crystal	symmetry	case	functional	remark	result	experiment
monoclinic Pb3Cd5S6Te2	Cm	P(S) defect (site 2 of 6), site fraction 1/12	DFT (r2SCAN)	-	lattice constant a 29.47 Å; lattice constant b 4.307 Å; lattice constant c 7.272 Å; mean distance from the doped site to its 4 nearest neighbours 2.563 Å; change in volume per atom -0.463 %	-
triclinic BaCa3W2O6F8	P1	-	DFT-LDA	doubtful: it includes the strain energy of another functional's geometry	energy of mixing from Ba2WO3F4 and Ca2WO3F4 in the Cc structure -26.27 meV/atom	-
orthorhombic cadmium mercury zinc selenide (CdHg2Zn2Se5)	Imm2	(010) surface plane, 8.3 Å thin film	hybrid DFT (HSE06)	-	electron affinity 4.26 eV	-
Fe2PtPdSi2	P4mm	Os substituting for Fe, 1 in 8	hybrid DFT (HSE06)	doubtful: the cells may differ in a second way, such as a distortion that only some of them made, so their differences needn't come from the stated change	density of states within about 0.4 eV of the Fermi level 0.230 states/eV per atom; spin polarisation near the Fermi level -18.52 %; net spin moment of the cell 18.22 μB; largest spin moment on one atom 3.003 μB	-
cubic In2Ge2O7	-	Re(Ge) defect, site fraction 1/8	r2SCAN+D3(BJ)-ATM	doubtful: differences from other cells or methods may come from unequal k-meshes, smearings or other settings	largest spin moment on one atom 1.643 μB	-
trigonal intermetallic Ti3Pd4In2	P-3m1	-	hybrid DFT (HSE06)	doubtful: it includes the strain energy of another functional's geometry	energy of formation -0.67 eV per atom	-
Ag5Au3Al6	Amm2	-	SevenNet-0 (machine-learned potential)	doubtful: the cell and its end members may not have kept one structure	energy of mixing from Au4Al3 and Ag4Al3 in the I4/mmm structure -14.68 meV/atom	-
orthorhombic cesium palladium telluride (Cs2PdTe2)	Pbam	neutral V(Pd) defect, 30-atom host supercell	HLE16	-	theoretical widest gap near the Fermi level 0.535 eV; theoretical gap between filled and empty levels 0.000 eV	-
orthorhombic ScAuSnS2Se	Cmcm	As(Se) defect, site fraction 1/6	hybrid DFT (HSE06)	doubtful	net spin moment of the cell 0.250 μB; largest spin moment on one atom 0.061 μB	-
Pd3Pt3CoAl2	Cm	-	EAM (force field)	doubtful: it relaxed to a cell whose proportions differ from the given one's by over 8%	volume 14.5 Å³ per atom	-
tetragonal lithium aluminum telluride (LiAlTe2)	I-42d	(110) surface plane, 6.7 Å thin film	hybrid DFT (HSE06)	-	theoretical smallest direct gap 2.613 eV	-
rhombohedral intermetallic Ti3Nb2Al2	R-3m	-	AM05	-	density of states within about 0.2 eV of the Fermi level 1.181 states/eV per atom	-
rhombohedral magnesium yttrium scandium selenide (MgYSc4Se8)	R3m	-	optB88-vdW	-	density of states within about 0.4 eV of the Fermi level 0.569 states/eV per atom	-
trigonal Mg3Zn3S4Se2	P3m1	Al(Zn) defect (site 2 of 3), site fraction 1/12	r2SCAN+D3(BJ)	doubtful	net spin moment of the cell 0.480 μB; largest spin moment on one atom 0.046 μB	-
trigonal In6Ga6PN9As2	P3m1	two widely spaced dopants	DFT (r2SCAN)	-	lattice constant a 7.071 Å; lattice constant c 17.67 Å; shortest distance between the two P atoms 5.674 Å	-
chalcopyrite AgGaS2	I-42d	Se(Ag) defect, site fraction 1/8	hybrid DFT (HSE06)	doubtful	theoretical widest gap near the Fermi level 1.251 eV	undoped AgGaS2 (I-42d): band gap 2.7 eV